Computed values

Task: estimate the DLPNO-CCSD(T)/CBS//B3LYP-D4 plus ωB97M-V/SMD solvation result for the aqueous cleavage of the Si-Si bond of SiH2(OH)-SiF3 (a cluster model of silicon) by HF (3 further explicit waters, etchant at 1 mol/L, associative path) (remark: this method missed its lab check; the change with temperature is unreliable).
Answer: log10 of the Eyring rate per bond in s⁻¹ (80 °C, 1 mol/L of etchant) 4.0

Q: What does ωB97M-V//ωB97X-D3(BJ) give for the protonolysis reaction NbF$_{5}$(g) + HCl(g) → NbClF$_{4}$(g) + HF(g) (remark: this method missed its lab check on transition metals' reaction enthalpies)?
A: The reaction enthalpy at 298 K is 32.9 kJ/mol, the Gibbs energy of reaction at 100 °C and 1 bar is 30.8 kJ/mol, the Gibbs energy of reaction at 200 °C and 1 bar is 30.2 kJ/mol, the Gibbs energy of reaction at 300 °C and 1 bar is 29.7 kJ/mol and the Gibbs energy of reaction at 400 °C and 1 bar is 29.1 kJ/mol.